Ga3InPNAs2 [Pm, no. 6], 2:2 superlattice by PET-OMat-S (machine-learned potential) -> volume 20.8 Å³ per atom
Cu3SrSi [P4/nmm, no. 129] by DFT-r2SCAN -> volume 17.5 Å³ per atom